Calculated properties

At the optB88-vdW//rev-vdW-DF2 level, the reaction Hf(CH3O)(MeCp)2(CH3)* → Hf(MeCp)2(CH3)* + CH3O* on Si-terminated HfSi(210) (axes b < c < a) (remark: the same calculation in rev-vdW-DF2 missed its lab check; DFT didn't follow the whole path) shows a forward activation barrier from the adsorbed reactant of 0.38 eV and a TS energy vs. gas-phase reactant of -1.67 eV.
At the r2SCAN level, a Zn atom (bonded to 4 O; 3.58 Å from the defect) at an O vacancy holding one H (charge +1; as H on metal; the missing O was bonded to 1 In and 2 Zn; nearest metals Zn at 1.9 Å, In at 1.9 Å, Zn at 2.4 Å, In at 3.4 Å and In at 3.5 Å) in a-In-Zn-O (cation ratio In:Zn = 2:1) (remark: not checked against measurements; a learned potential made the glass; without the cell's charged background, about 0.2 eV higher per unit of positive charge; with the core hole its sign may differ) shows an initial-state Zn 1s core-level binding energy shift relative to the Zn average in the defect-free film of -0.22 eV and an initial-state Zn 1s core-level binding energy shift relative to the same atom in the defect-free structure of 0.04 eV.
According to optB88-vdW on rev-vdW-DF2 geometries, an ordered monolayer of the amine C18H39N (R-NH2 → RNH2*, R = octadecyl) on bare RuO2(110) (2.55 molecules per nm², 1 per cell) (remark: not checked against measurements; r2SCAN+rVV10's magnetism here may be an artefact; without spin, though the layer may be magnetic) has a SAM formation energy per molecule vs the unfunctionalized surface and gas-phase precursor (negative if exothermic) of -4.23 eV.
At the HSE06 on r2SCAN+rVV10 geometries level, wurtzite AlN co-doped with Mg (16.7% of cation sites) and Si (16.7% of cation sites) ((0001) film biaxially strained by +3%, one Al32Mg8Si8N48 SQS, P reversal in 48 f.u., lowest path found, path unconstrained) shows a calculated VBM–CBM gap (at the transition state) of 3.9 eV.
At the HSE06 level, Si_C near the 4H-SiC(11-20)/SiO2 interface (in 4H-SiC, 6.8 Å from interface 1, site coordinated by 4 Si) (remark: one site in one model; one charge is only metastable; this method missed its lab check) shows an optical charge-transition level from charge +2 to +1, relative to the 4H-SiC VBM of 0.14 eV, a relaxation energy after the vertical transition from charge +2 to +1 of 0.36 eV and a configuration coordinate displacement ΔQ for the +2/+1 transition of 1.2 amu^½ Å.
According to r2SCAN+rVV10, the Li_Mo defect in 3R-MoS2 (remark: the spin is unsure) has an unpaired electron count at charge 0 of 1, an unpaired electron count at charge -3 of 0.0 and a m_loc(Li), q = 0, PAW-sphere projection of 0.00 Bohr magnetons.
At the r2SCAN level, a Ga atom (bonded to 5 O at 1.85 to 2.31 Å) in amorphous indium gallium zinc oxide with an atomic ratio of In:Ga:Zn = 3:1:1 (sample 6, generated by quenching, no defect introduced) (remark: such values missed their lab check; a learned potential made the glass) shows a ⁷¹Ga C_Q of -21.2 MHz and an asymmetry ηQ of the quadrupole coupling tensor of 0.73.
According to RPBE, a single In adatom on Cu(100) (remark: the same calculation in r2SCAN+rVV10 missed its lab check on barriers) has an activation energy for adatom hopping along the easiest direction of 0.183 eV and an adatom–substrate atom exchange barrier of 0.773 eV.